Computed values

We ran G0W0 from r²SCAN, before the exciton on K₃Ag₉Sb₄S₁₂ [I-4] and found that its theoretical Eg (G0W0, no excitonic correction) is 2.76 eV.
We ran G0W0 from r²SCAN, before the exciton on MgZnSe2 [P-4m2] and found that its theoretical Eg (G0W0, no excitonic correction) is 3.54 eV.
We ran G0W0 from r²SCAN, before the exciton on the indium aluminum nitride InAl₂N₃ [P6₃mc] and found that its theoretical Eg (G0W0, no excitonic correction) is 2.78 eV.
We ran G0W0 from r²SCAN, before the exciton on the magnesium gold tantalum oxide Mg₂AuTaO₆ [P2₁/m] and found that its theoretical Eg (G0W0, no excitonic correction) is 2.82 eV.
We ran G0W0 from r²SCAN, before the exciton on Mg3ZnO4 [Pm-3m] and found that its theoretical Eg (G0W0, no excitonic correction) is 5.14 eV.
When LiSi₂N₃ [Cmc2₁] is calculated with G0W0 from r²SCAN, before the exciton, the theoretical Eg (G0W0, no excitonic correction) is 7.43 eV.
When the scandium gallium oxide ScGaO₃ [C2/m] is calculated with G0W0 from r²SCAN, before the exciton, the theoretical Eg (G0W0, no excitonic correction) is 6.05 eV.
When potassium zirconate [Pnma] is calculated with G0W0 from r²SCAN, before the exciton, the theoretical Eg (G0W0, no excitonic correction) is 6.09 eV.
When lithium zinc phosphide [F-43m] is calculated with G0W0 from r²SCAN, before the exciton, the theoretical Eg (G0W0, no excitonic correction) is 2.06 eV.
When CdIn2GeN4 [Pmn21] is calculated with G0W0 from r²SCAN, before the exciton, the theoretical Eg (G0W0, no excitonic correction) is 1.37 eV.
We ran G0W0 from r²SCAN, before the exciton on silver metasilicate [P2₁2₁2₁] and found that its theoretical Eg (G0W0, no excitonic correction) is 2.34 eV.
When the titanium tin oxide Ti₂Sn₃O₁₀ [P-42₁m] is calculated with G0W0 from r²SCAN, before the exciton, the theoretical Eg (G0W0, no excitonic correction) is 3.49 eV.
We ran G0W0 from r²SCAN, before the exciton on Nd(OH)₂F [P2₁/m] (remark: 4f levels left out) and found that its theoretical Eg (G0W0, no excitonic correction) is 7.70 eV.
When the zinc indium tin oxide ZnIn₂SnO₆ [R3] is calculated with G0W0 from r²SCAN, before the exciton, the theoretical Eg (G0W0, no excitonic correction) is 3.32 eV.
We ran G0W0 from r²SCAN, before the exciton on ferroelectric lithium tantalate [R3c] and found that its theoretical Eg (G0W0, no excitonic correction) is 5.96 eV.
When the barium gold tantalum oxide Ba₂AuTaO₆ [P2₁/m] is calculated with G0W0 from r²SCAN, before the exciton, the theoretical Eg (G0W0, no excitonic correction) is 2.02 eV.